First-principles data

According to r²SCAN, Ba<sub>2</sub>ZnAl<sub>4</sub>Si<sub>3</sub> in P-4m2 has a formation energy of -0.28 eV/atom. According to r²SCAN, TlBa2Nb3O10 in P4/mmm has a formation energy of -2.90 eV/atom. According to r²SCAN, ScIr<sub>2</sub>Ga<sub>3</sub> in Cmcm has a Ga 4p PDOS per atom integrated over occupied states of 2.2 and a normalized first moment of the occupied Ga 4p projected density of states about E<sub>F</sub> of -4.15 eV. At the HSE06 level, Cs<sub>3</sub>AlTi<sub>2</sub>O<sub>7</sub> in C2/c shows a calculated minimum direct band gap of 6.03 eV and a calculated band-gap energy (incl. SOC) of 5.91 eV. At the r²SCAN level, SrSc<sub>4</sub>O<sub>6</sub> in Cmcm shows an intensity reflection coefficient at 450 nm of 3 %, an intensity reflection coefficient at 550 nm of 25 %, an intensity reflection coefficient at 633 nm of 54 % and an intensity reflection coefficient at 650 nm of 57 %. According to r²SCAN+U, Ba<sub>2</sub>TaVO<sub>6</sub> in I4/mmm has an effective mass of electrons of 0.72 m₀. According to r²SCAN+rVV10, C<sub>14</sub>H<sub>14</sub>ClNO<sub>6</sub> in P-1 has a formation energy of -0.38 eV/atom. At the r²SCAN level, PtAgAu<sub>2</sub> in P4/mmm shows a distance between the nearest silver and gold atoms of 2.85 Å and a distance between the nearest platinum and gold atoms of 2.85 Å.